PBEsol on rescaled r2SCAN geometries gives cleavage through a sheet of Al on Ir sites in the (111) plane of cubic Ir (iridium) (Fm-3m) (3.91 Al per nm² or 1 per 4 primitive cells of the plane, neutral cell, cut between atomic planes 2.22 Å apart) (remark: the same calculation in r2SCAN missed its lab check) a change in the relaxed work of separation per Al atom (its segregation energy from the crystal to the new surface, negative if it embrittles) of -0.13 eV and a relative change in the relaxed work of separation (from the pure crystal's) of -1.6 %.